Q: What does r²SCAN+rVV10 give for a surface Al atom (bonded to 4 O, and to N of the adsorbate; 1.0 Å below the adsorbate-free surface's top heavy atom) beside intact adsorbed Ta(NMe2)5 on a-Al2O3 functionalized with OH at 7.2 groups/nm² (surface coverage 0.45 nm⁻²) (remark: one small patch, and a learned potential made the glass; the surface is metastable, as it has a lower form; partly dissociated, with a bond stretched by over 18%; at best metastable, as a reacted form is lower; a bond of the surface opens)?
A: The minimum Al–O bond length is 1.79 Å, the max. Al-O bond distance is 1.94 Å and the substrate–adsorbate bond distance d(Al–N) is 1.99 Å.